Calculated properties

| formula | space group | system | theory | result |
|---|---|---|---|---|
| orthorhombic Al2NiRu2Ti | Cmmm | - | optB86b-vdW | average DOS within approximately ±0.2 eV of the Fermi level 0.234 states/eV per atom |
| monoclinic AgCu3Ir | Cm | +1.2% isotropic strain within the (001) plane | DFT (PBEsol) | lowest zone-centre optic mode frequency (negative when imaginary) 52.78 cm-1 |
| trigonal C5Nb2Si2Ti | P3m1 | - | r2SCAN meta-GGA | volume per atom 12.4 Å3/atom |
| orthorhombic ScSn2Y | Amm2 | - | DFT (PBEsol) | volume per atom 24.9 Å3/atom |